Calculated properties

## triclinic Cs4FeO3 [P-1], neutral O_i, cell size N_atoms = 32
HSEsol results
computed HOMO-LUMO energy gap ΔE_HL: 1.531 eV
M_tot per cell: 16 μ_B
highest spin magnetic moment among all atomic sites: 3.879 μ_B

## triclinic In3Ga5As7Sb [P1], Si_In (next to 4 As), 1-in-6 replacement
HSE06 hybrid DFT results
computed HOMO-LUMO energy gap ΔE_HL: 0.000 eV

## stannite-type Cu2CdSnSe4, Cr_Cu, 1-in-10 replacement
DFT (PBEsol) results
remark: doubtful: the moment doesn't fit the electron count, so bands are partly filled on this k-mesh
computed HOMO-LUMO energy gap ΔE_HL: 0.000 eV

## kesterite Cu2ZnSnSe4 [I-4], Ge substituting for Sn, 1 in 4
HSE06 hybrid DFT results
computed HOMO-LUMO energy gap ΔE_HL: 0.853 eV

## orthorhombic BaMgF4 [Cmcm], Cu_Mg, 1-in-4 replacement
DFT (PBEsol) results
computed HOMO-LUMO energy gap ΔE_HL: 0.732 eV

## rhombohedral NiPtO3 [R-3], Cl_O, 1-in-24 replacement
HSE06 hybrid DFT results
remark: not the ground state
computed HOMO-LUMO energy gap ΔE_HL: 1.991 eV
M_tot per cell: 15 μ_B
highest spin magnetic moment among all atomic sites: 1.734 μ_B

## orthorhombic ordered In0.625Ga0.375As [Pmm2], S_As (site 1 of 6), 1-in-16 replacement
DFT (PBEsol) results
computed HOMO-LUMO energy gap ΔE_HL: 0.000 eV

## orthorhombic Cu3AsS4 [Pmn21], Co_As, 1-in-4 replacement
r2SCAN meta-GGA results
computed HOMO-LUMO energy gap ΔE_HL: 0.104 eV

## CdHg3SeTe3 [R3m], Bi substituting for Te, 1 in 12
DFT (PBEsol) results
computed HOMO-LUMO energy gap ΔE_HL: 0.000 eV

## HfZr4Zn5 [P4/mmm], Mo substituting for Hf, 1 in 4
vdW-DF2 results
computed HOMO-LUMO energy gap ΔE_HL: 0.000 eV

## Li2In2STe3 [C2], Sb substituting for Te (site 1 of 2), 1 in 12
HISS results
computed HOMO-LUMO energy gap ΔE_HL: 1.316 eV
M_tot per cell: 1 μ_B
highest spin magnetic moment among all atomic sites: 0.422 μ_B

## TeSe2, Cl_Se in a sheet, 1-in-24 replacement
HISS results
computed HOMO-LUMO energy gap ΔE_HL: 1.234 eV
M_tot per cell: 1 μ_B
highest spin magnetic moment among all atomic sites: 0.532 μ_B